Simulation summary

[r2SCAN+U] MnSb₂O₆ (manganese antimonate) (P321) (remark: with a gain too small to trust): twist rate of the spin spiral = 148 ° per nm, spin-spiral period = 24 Å, deviation from collinearity of the nearest mutually rotated spins in the spin spiral = 70 °